| formula | space group | case | theory | calculated band gap [eV] |
|---|---|---|---|---|
| Co2W | Fd-3m, No. 227 | collinear AFM, moments changing sign from one (001) plane to the next | PBEsol | 0.00 |
| C16H11ClO | P1, No. 1 | +2.25% [010] uniaxial strain, lateral dimensions fixed | LDA | 2.17 |
| Ag3K2FrSb2 | R-3m, No. 166 | in the unit cell of FrRb2Ag3Sb2 | DD-PBE0 | 1.66 |
| SnTaHf2S8 | P3m1, No. 156 | - | sX-LDA | 0.00 |